Computed values

compound	system	functional	remark	defect relaxation volume in charge state -1 at EF = E_VBM [Å3]	relaxation volume (charge state -1, electron reservoir at the CBM) [Å3]	linear strain dependence of the formation energy under in-plane biaxial tension on (001), defect charge -1, Fermi level pinned at the valence band edge [meV/%]	dE_f/dε (uniaxial stress ∥ [110], tensile ε > 0, q = -1, EF = E_VBM) [meV/%]
cubic zinc sulphide	Ag_Zn, ground-state configuration in each charge state	DD-r2SCAN	not checked against measurements	6.9	-3.0	-28	-14